Fe3Ga [Pm-3n], Mn substituting for Fe, 1 in 24 | PET-OMat-S (machine-learned potential) | substitution energy: 0.21 eV
1T-titanium disulphide [No. 164], substitutional La impurity at the Ti site, substitution level 1/9 | MS1 (remark: doubtful: it includes the strain energy of another functional's geometry) | substitution energy: 0.84 eV